Computed values

Crystal & Space group & Functional & Result \\
\hline
MgBeSi₂As₄ & No. 82 & DFT (r2SCAN) & average phonon frequency of the Mg atoms 276 cm⁻¹; average phonon frequency of the Be atoms 422 cm⁻¹; average phonon frequency of the Si atoms 338 cm⁻¹; average phonon frequency of the As atoms 174 cm⁻¹ \\
CaMnP2O7 & P-1 & r²SCAN+U & average phonon frequency of the Ca atoms 198 cm⁻¹; average phonon frequency of the Mn atoms 179 cm⁻¹; average phonon frequency of the P atoms 643 cm⁻¹; average phonon frequency of the O atoms 514 cm⁻¹ \\
ZrSn₂O₆ & No. 162 & DFT (r2SCAN) & average phonon frequency of the Zr atoms 209 cm⁻¹; average phonon frequency of the Sn atoms 214 cm⁻¹; average phonon frequency of the O atoms 449 cm⁻¹ \\
Ag₂SnF₇ & No. 15 & DFT (r2SCAN) & average phonon frequency of the Ag atoms 112 cm⁻¹; average phonon frequency of the Sn atoms 208 cm⁻¹; average phonon frequency of the F atoms 284 cm⁻¹ \\